{"formula": "Mo5Si2N8", "sg": "No. 187", "xc": "DFT-r2SCAN", "calculated band-gap energy [eV]": 0.00}
{"formula": "Tl2Si4O9", "sg": "No. 5", "xc": "DFT-HSE06", "calculated band-gap energy [eV]": 4.15}
{"formula": "NiSnGe", "sg": "No. 166", "xc": "DFT-r2SCAN", "calculated band-gap energy [eV]": 0.00}
{"formula": "beta-copper(I) azide", "xc": "DFT-HSE06", "calculated band-gap energy [eV]": 2.17, "measured": "CuN3 (I41/a): band gap 4.17 eV"}